{"formula": "NbOIBr", "sg": "P1", "xc": "HSE06+D3(BJ)", "formation energy [eV per atom]": -1.7}
{"formula": "Al2B2P3As", "sg": "P3m1, trigonal", "xc": "DFT (r2SCAN)", "formation energy [eV per atom]": -0.2}
{"formula": "YFe2Ga2C", "sg": "P4/mmm, tetragonal", "xc": "SOGGA", "formation energy [eV per atom]": -0.4}
{"formula": "zinc germanium nitride", "sg": "I-42d, tetragonal", "xc": "DFT (PBEsol)", "formation energy [eV per atom]": -0.3}
{"formula": "BaInCu2", "sg": "R3m", "xc": "DFT (PBEsol)", "formation energy [eV per atom]": -0.1}
{"formula": "MgAu2Sn", "sg": "Fm-3m, cubic", "xc": "DFT (r2SCAN)", "formation energy [eV per atom]": -0.3}
{"formula": "BaTiAs2O8", "sg": "P-3, trigonal", "xc": "SCAN", "remark": "doubtful: it includes the strain energy of another functional's geometry", "formation energy [eV per atom]": -2.3}
{"formula": "PtCuPTe2", "sg": "Cmc21, orthorhombic", "xc": "PET-OMAD-S (machine-learned potential)", "formation energy [eV per atom]": -0.2}
{"formula": "Mg3ZnCd2Cl6", "sg": "C2/m, monoclinic", "xc": "PET-OMat-S (machine-learned potential)", "formation energy [eV per atom]": -1.4}
{"formula": "CsRbH2Cl4", "sg": "I422, tetragonal", "xc": "WC", "formation energy [eV per atom]": -1.5}
{"formula": "MoNbW2C2", "sg": "Pm, monoclinic", "xc": "r2SCAN+rVV10", "formation energy [eV per atom]": -0.2}
{"formula": "Ca3SiS", "sg": "Imma", "xc": "r2SCAN+rVV10", "remark": "doubtful: it includes the strain energy of another functional's geometry", "formation energy [eV per atom]": -1.2}
{"formula": "V4C3", "sg": "Cmmm, orthorhombic", "xc": "SCAN+rVV10", "formation energy [eV per atom]": -0.6}
{"formula": "tetragonal YNbO4", "sg": "I41/a", "xc": "DFT (r2SCAN)", "formation energy [eV per atom]": -3.5}
{"formula": "In6GaP7", "sg": "R3m, rhombohedral", "xc": "PET-MAD-S 1.6 (machine-learned potential)", "formation energy [eV per atom]": -0.4}
{"formula": "BaPd3Ga2", "sg": "P6/mmm", "xc": "DFT (PBEsol)", "formation energy [eV per atom]": -0.8}
{"formula": "Ru4NiAl5", "sg": "P4/mmm, tetragonal", "xc": "optB88-vdW", "formation energy [eV per atom]": -0.7}
{"formula": "YScO4", "sg": "Cm, monoclinic", "xc": "DFT (LDA)", "remark": "doubtful: it includes the strain energy of another functional's geometry", "formation energy [eV per atom]": -3.3}
{"formula": "Zn3SO2", "sg": "Pm, monoclinic", "xc": "hybrid DFT (HSE06)", "formation energy [eV per atom]": -1.2}
{"formula": "RhPt2Zn4", "sg": "I4/mmm", "xc": "LAK", "remark": "doubtful: it includes the strain energy of another functional's geometry", "formation energy [eV per atom]": -0.5}
{"formula": "Li4BaSb2", "sg": "R-3m, rhombohedral", "xc": "r2SCAN+rVV10", "formation energy [eV per atom]": -0.9}
{"formula": "TiIr2Ga", "sg": "Fm-3m, cubic", "xc": "DFT (PBEsol)", "formation energy [eV per atom]": -0.7}
{"formula": "Ca4Ni", "sg": "Pm-3m, cubic", "xc": "SCAN+rVV10", "formation energy [eV per atom]": 0.0}
{"formula": "Zr2PdSb3", "sg": "P-4m2, tetragonal", "xc": "OFR2", "formation energy [eV per atom]": -0.7}
{"formula": "Mg3Zn2HgS6", "sg": "P3m1, trigonal", "xc": "DFT (PBEsol)", "formation energy [eV per atom]": -1.0}
{"formula": "Mg5Co", "sg": "P4/mmm, tetragonal", "xc": "optB88-vdW", "formation energy [eV per atom]": 0.1}
{"formula": "cubic perovskite BaNbO3", "xc": "RPA@r2SCAN", "remark": "doubtful: it includes the strain energy of another functional's geometry", "formation energy [eV per atom]": -3.1}
{"formula": "K2SnHfTeSe3", "sg": "Pm", "xc": "mBEEF", "formation energy [eV per atom]": -1.1}
{"formula": "Pb2MgCrO6", "sg": "I4/m, tetragonal", "xc": "DFT (r2SCAN)", "formation energy [eV per atom]": -1.7}
{"formula": "K2AuCuS2", "sg": "C2/m", "xc": "DFT (PBEsol)", "formation energy [eV per atom]": -0.7}
{"formula": "LaZrBi", "sg": "P4/nmm, tetragonal", "xc": "hybrid DFT (HSE06)", "formation energy [eV per atom]": -0.8}
{"formula": "ordered Mg0.8Zn0.2Te", "sg": "R3m, rhombohedral", "xc": "DFT (LDA)", "formation energy [eV per atom]": -0.7}